First-principles data

* 4H-SiC, vanadium substituting for Si complexed with a C self-interstitial, 4H polytype, charge +2, spin 1/2, on the quasi-cubic site of Si, about Cs symmetry, nucleus: Si with 4 C at 1.87 to 1.88 Å, 3.27 Å from the atom with the most spin, mean of 2 alike: r²SCAN on HSE06 geometries net spin on the atom (in its Voronoi cell) 0.009 electrons